Calculated properties

SiCl<sub>2</sub>I on the Co/Si-terminated (110) surface of CoSi<sub>2</sub> by rev-vdW-DF2 (remark: some starts fell apart, so it may be short-lived) → nearest surface Co distance from adsorbate Si 2.22 Å, nearest surface Co distance from adsorbate I 2.63 Å, length of the longest Cl-Si bond within the adsorbed species 2.09 Å, length of the Si–I bond in the adsorbed state 2.75 Å
isolated Rh adatom on Pd(100) by r²SCAN+rVV10 (remark: this method missed its lab check on metal adatoms; the slab's magnetism may be an artefact) → adsorption energy relative to the free atom (negative = bound) -4.392 eV
the gas-phase abstraction Sc(N(CH3)2)3 + H → Sc(CH3NCH2)(N(CH3)2)2 + H2 by ωB97X-D3(BJ) → length of the reacting C–H bond in the first reactant 1.11 Å, C–H Mayer bond order in the first reactant (reacting bond) 0.95, q(Sc) (Hirshfeld, reactant 1) 0.68 e, q<sub>Hirshfeld</sub>(C) at the reaction site in the first reactant -0.07 e
3C-CSi (F-43m, no. 216), Na<sub>C</sub>, defect charge +2, 1 unpaired spin, with off-site relaxation of Na by r2SCAN meta-GGA → distance of the sodium atom from its nominal lattice position 0.91 Å